Calculated properties

Q: What does vdW-DF2 give for a neutral native Ba interstitial in Ba<sub>5</sub>Sr<sub>4</sub>Ca<sub>4</sub> intermetallic [P-1, #2] (26-atom simulation cell, with respect to the elemental phases) (remark: doubtful: it includes the strain energy of another functional's geometry)?
A: The defect formation energy is 0.57 eV.

Q: What does r2SCAN+SOC give for Sr<sub>3</sub>Ru<sub>4</sub>Sn<sub>4</sub> intermetallic [I-42m, #121]?
A: The density of states within about 0.4 eV of the Fermi energy is 0.656 states/eV per atom.

Task: estimate the r2SCAN+SOC result for TaWMoSi6 [I4mm].
Answer: density of states within about 0.4 eV of the Fermi energy 0.192 states/eV per atom

Task: estimate the r²SCAN result for the niobium iridium aluminum silicide Nb<sub>2</sub>Ir<sub>6</sub>AlSi<sub>3</sub> [I4mm, #107].
Answer: density of states within about 0.4 eV of the Fermi energy 0.447 states/eV per atom

Task: estimate the HSE06 result for a neutral F vacancy in LiRuF6 [P312] (24-atom cell).
Answer: calculated E<sub>LUMO</sub> − E<sub>HOMO</sub> 1.588 eV, net spin magnetization integrated over the cell 8 Bohr magnetons and maximum local spin moment 2.281 Bohr magnetons

Q: What does r²SCAN give for the vanadium manganese tin silicide V<sub>2</sub>MnSn<sub>3</sub>Si<sub>3</sub> [C2, #5] (remark: doubtful)?
A: The density of states within about 0.4 eV of the Fermi energy is 0.444 states/eV per atom, the degree of spin polarisation around E<sub>F</sub> is -15.53 % and the maximum local spin moment is 2.918 Bohr magnetons.

Task: estimate the r2SCAN+D3(BJ)-ATM result for neutral antisite rubidium on the potassium sublattice in K2RbI3 [P-3m1, No. 164] (24-atom cell, from the pure elements).
Answer: defect formation energy -0.01 eV

Q: What does EAM (force field) give for a (100) slab of Fe<sub>5</sub>Pt<sub>5</sub>Pd<sub>2</sub> intermetallic [C2/m, #12] (film thickness 12.1 Å)?
A: The E<sub>surf</sub> is 2.44 J m⁻².

Q: What does HSE06 give for Ge2 Mg4 N8 Si1 Sn1 [C2, #5]?
A: The average volume per atom is 11.9 Å3/atom.

Task: estimate the r²SCAN result for a P dopant on a Te site (site 3 of 3) in zirconium tritelluride [P2<sub>1</sub>/m, #11] (1/24 substitution) (remark: doubtful: it includes the strain energy of another functional's geometry).
Answer: ΔE<sub>sub</sub> 1.54 eV

Task: estimate the PBEsol result for a (001) thin film of calcium dioxide (~14 Å thick, outermost Ca replaced by Sr).
Answer: calculated minimum direct band gap 1.671 eV

Q: What does MGGAC give for a neutral K vacancy in KNaSn2Cl6 [R3] (40-atom cell)?
A: The calculated widest DOS gap near the Fermi level E<sub>F</sub> is 2.332 eV and the calculated E<sub>LUMO</sub> − E<sub>HOMO</sub> is 0.000 eV.